{"compound": "antipolar orthorhombic (Pbca) ZrO2 with Sr on 3.12% of the cation sites and compensating vacancies on 1.56% of the O sites", "system": "clamped to the polar phase's (001) plane at 0% biaxial strain, in its own lowest orientation, one quasi-random Zr31SrO63 cell", "method": "r2SCAN+rVV10", "effective coordination number of strontium": 6.3, "average length of bonds to Sr [angstrom]": 2.458, "effective coordination number of zirconium": 6.7, "average length of bonds to Zr [angstrom]": 2.148, "effective coordination number of oxygen": 3.4, "average length of bonds to O [angstrom]": 2.149}